{"formula": "Fe3Ni24Ge4Sb", "sg": "Pm-3m", "xc": "DFT (r2SCAN)", "modulus of rigidity [GPa]": 90, "Young's modulus E [GPa]": 235}
{"formula": "ZnAl2Te4", "sg": "I-4", "xc": "r2SCAN+rVV10", "modulus of rigidity [GPa]": 23, "Young's modulus E [GPa]": 56}
{"formula": "CrY₆Te₂", "sg": "P-62m", "xc": "DFT (r2SCAN)", "modulus of rigidity [GPa]": 32, "Young's modulus E [GPa]": 81}
{"formula": "Fe3O4", "sg": "Cc", "xc": "r2SCAN+U", "modulus of rigidity [GPa]": 66, "Young's modulus E [GPa]": 176, "observed": "Fe3O4 (magnetite, Fd-3m): Young's modulus = 230.8 GPa; Fe3O4 (magnetite, inverse spinel, Fd-3m): shear modulus = 60.3 GPa (single crystal, Voigt-Reuss-Hill average from single-crystal constants, GHz ultrasonic interferometry)"}